niobium arsenide (NbAs) [P-6m2] was studied in PBE+D3(BJ)-ATM, where its elastic constant C33 equals 351.5 GPa and its elastic constant C44 equals 184.6 GPa. Within rev-vdW-DF2, TaSnPt2Te8 [P2/m] is found to have a volume of 27.8 Å³/atom. the praseodymium indium nitride Pr3InN [Pm-3m] was studied in GGA-PBEsol, where its net moment equals 1.37 μB/atom. Within GGA-PBE, ZrTi3O8 [P1] is found to have a volume of 12.5 Å³/atom. intermetallic WMo [Cmme] was studied in SCAN, where its density of states within about 0.2 eV of the Fermi level equals 0.488 states/eV per atom and its mean Fermi velocity equals 7.950 10⁵ m/s. Within GGA-PBE, the gallium aluminum antimonide Ga5AlSb6 [C222] is found to have a lattice constant a of 6.219 Å, a lattice constant b of 18.65 Å, a lattice constant c of 6.221 Å, a density of 5.090 g/cm³ and a mean distance to the nearest neighbour of 2.692 Å. Within GGA-PBEsol, the zirconium niobium nitride ZrNbN2 [P4/mmm] (uniaxial strain ∥ [001]: -1%) is found to have a mean transverse strain of 0.197 %. InB3N4 [P3m1] was studied in PET-MAD-S 1.6 (machine-learned potential), where its elastic constant C44 equals 120.8 GPa, its Poisson's ratio (Hill average) equals 0.263, its longitudinal speed of sound in a polycrystal equals 9.076 km/s, its transverse speed of sound in a polycrystal equals 5.149 km/s and its elastic Debye temperature equals 853.9 K. Within HSE06@PBE, the lead strontium hafnium oxide PbSrHf2O6 [P4/mmm] is found to have a calculated band gap of 4.53 eV. Within LDA (VWN), intermetallic LiAg2Al [Fm-3m] is found to have a density of states within about 0.2 eV of the Fermi level of 0.269 states/eV per atom and a mean Fermi velocity of 12.20 10⁵ m/s. Within PET-OMat-S (machine-learned potential), SiGe [P-6m2] (uniaxial strain ∥ [11-20]: +1%) is found to have a volume of 22.1 Å³/atom. Within GGA-PBE, the lanthanum bismuth lutetium oxide LaBiLu2O6 [P3m1] (pressurized to 2.5 GPa) is found to have a volume of 14.2 Å³/atom. Within GGA-PBEsol, the hafnium niobium titanium carbide Hf2Nb2TiC5 [I4mm] (pressurized to 6 GPa) is found to have a change in volume of -2.031 %. ZnWO4 [P2/c] was studied in mBJ, where its calculated band gap equals 3.75 eV. the scandium indium nitride ScInN2 [R-3m] was studied in GGA-PBE, where its hole mass (harmonic mean over directions) equals 0.412 m_e, its shear modulus (Hill average) equals 98.11 GPa, its Young's modulus (Hill average) equals 248.2 GPa, its elastic constant C11 equals 351.3 GPa and its elastic constant C12 equals 102.0 GPa. Hf3Nb3C5 [Cm] (-2% biaxial strain in the (100) plane) was studied in GGA-PBE, where its volume equals 12.6 Å³/atom.